We ran a learned potential, on a structure that the potential relaxed and DFT didn't on CaNi4Sb2 [I4/mcm, no. 140] and found that its volume by a learned potential, on a structure that it relaxed and DFT didn't is 16.17 Å³ per atom, its formation energy by a learned potential, on a structure that it relaxed and DFT didn't is -0.450 eV per atom and its energy above rivals by a learned potential, on a structure that it relaxed and DFT didn't is 8 meV per atom.

When AgAl(CO3)(OH)2 [Imma, no. 74] is calculated with HSE06, the computed least direct gap is 4.46 eV and the computed band gap with spin-orbit coupling is 4.42 eV.

When a CsPtGa2(0001) slab [R-3m, no. 166] is calculated with r2SCAN+rVV10, the surface energy is 0.5 J/m².

We ran r2SCAN on Mg2CdAs2 [P6_3mc, no. 186] and found that its net moment is 0.0 μB per atom.

We ran PBEsol on SrCa3LuYHf8Cu3Te6 [I4/mmm, no. 139] and found that its density is 8.37 g/cm³, its energy above competing phases is 29 meV/atom and its states at Fermi level is 0.43 per eV per atom.

We ran a search for surface states (r2SCAN) on ordered BeGe0.5Si3.5O9 [P1, no. 1] and found that its computed part of the gap that surface states fill is 0.66 eV, its computed reach of filled surface states into the gap is 0.26 eV and its computed reach of empty surface states into the gap is 0.40 eV.

When Nb5As6 [P-6m2, no. 187] is calculated with r2SCAN, the volume is 18 Å³ per atom.

When NiSbO4 [Cmmm, no. 65] is calculated with r2SCAN, the energy of formation is -1.3 eV per atom.